Calculated properties

Cu₃Ni, slab model of the (001) surface, approximately 13 Å in thickness, {10-10}-oriented in the parent hexagonal frame, silver in place of the outermost copper by HSE06 -> work function Φ 4.36 eV